Calculated properties

VWO4 (Pmn21) ((2,2) superlattice) was studied in r2SCAN meta-GGA, where its mean interatomic distance between tungsten and its 6 nearest neighbouring atoms equals 1.996 angstrom.
Within r2SCAN+D3(BJ), Ti2W2S5Se3 (Cm) is found to have a mean interatomic distance between tungsten and its 6 nearest neighbouring atoms of 2.461 angstrom.